We ran MS1 on La_Zr (q = 0) in LaZr2CrN4 (P2_1/m) (relative to the pure elements, supercell of 32 atoms) (remark: doubtful: it includes the strain energy of another functional's geometry) and found that its defect formation enthalpy ΔHf is 1.42 eV.
We ran DFT-LDA on P_Sb (q = 0) in ordered GaP0.625Sb0.375 (R3) (relative to the pure elements, supercell of 32 atoms) (remark: doubtful: it includes the strain energy of another functional's geometry) and found that its defect formation enthalpy ΔHf is -0.36 eV.
We ran HSE on V_Mo (q = 0) in molybdenum diarsenide (MoAs2) (Cmc2_1) (supercell size: 36 atoms, chemical potential limit: As-rich) (remark: doubtful: it includes the strain energy of another functional's geometry) and found that its defect formation enthalpy ΔHf is 1.50 eV.
We ran BLYP on V_La (q = 0) in La4Ge3 (I-43d) (supercell size: 28 atoms, chemical potential limit: Ge-rich) (remark: doubtful: it includes the strain energy of another functional's geometry) and found that its defect formation enthalpy ΔHf is 1.10 eV.
We ran HSE on Al_Ag (q = 0) in Mg3Ag2Al7 (R-3m) (relative to the pure elements, supercell of 48 atoms) (remark: doubtful: it includes the strain energy of another functional's geometry) and found that its defect formation enthalpy ΔHf is 0.73 eV.
When a neutral Te-on-Au antisite in BaLaAuTe3 (Cmcm) (36-atom cell, from the pure elements) is calculated with r²SCAN, the defect formation enthalpy ΔHf is 1.58 eV.
We ran HSE on a neutral Cu vacancy (4-fold site) in Sr2Cu3Se2O2 (I4/mmm) (36-atom cell, from the pure elements) (remark: doubtful: it includes the strain energy of another functional's geometry) and found that its defect formation enthalpy ΔHf is 0.60 eV.
We ran MACE-MPA-0 (machine-learned potential) on H_i (q = 0) in Rb2CoNi2S4 (Fmmm) (relative to the pure elements, supercell of 36 atoms) and found that its defect formation enthalpy ΔHf is 0.08 eV.
We ran HSE on V_Zr (q = 0) (site 3 of 3) in Zr3Nb3C2N4 (P4mm) (relative to the pure elements, supercell of 48 atoms) (remark: doubtful: it includes the strain energy of another functional's geometry) and found that its defect formation enthalpy ΔHf is 3.71 eV.
We ran GGA-PBEsol on V_S (q = 0) (site 1 of 6) in MgCd2S3 (Cm) (relative to the pure elements, supercell of 36 atoms) and found that its defect formation enthalpy ΔHf is 3.57 eV.
We ran r2SCAN+SOC on B_i (q = 0) in LaRhSn3 (I4mm) (relative to the pure elements, supercell of 25 atoms) (remark: doubtful: it includes the strain energy of another functional's geometry) and found that its defect formation enthalpy ΔHf is 2.11 eV.
When V_Ti (q = 0) (site 1 of 2) in Ti6ZnBi (P-6m2) (relative to the pure elements, supercell of 24 atoms) is calculated with HSE (remark: doubtful: it includes the strain energy of another functional's geometry), the defect formation enthalpy ΔHf is 1.41 eV.
We ran GGA-PBEsol on a neutral Ge vacancy (site 2 of 5) in Sn6Ge5Si (P3m1) (36-atom cell, from the pure elements) and found that its defect formation enthalpy ΔHf is 0.02 eV.
We ran r²SCAN on Pt_Ga (q = 0) in FePt2Ga (I4/mmm) (relative to the pure elements, supercell of 32 atoms) (remark: doubtful: it includes the strain energy of another functional's geometry) and found that its defect formation enthalpy ΔHf is 0.55 eV.
We ran HSE on V_Nb (q = 0) (site 2 of 3) in Nb5C2 (P-1) (supercell size: 28 atoms, chemical potential limit: C-rich) (remark: doubtful: it includes the strain energy of another functional's geometry) and found that its defect formation enthalpy ΔHf is 3.69 eV.
When V_P (q = 0) (site 4 of 4) in In6P4AsSb (C2) (relative to the pure elements, supercell of 36 atoms) is calculated with DFT-LDA (remark: doubtful: it includes the strain energy of another functional's geometry), the defect formation enthalpy ΔHf is 2.11 eV.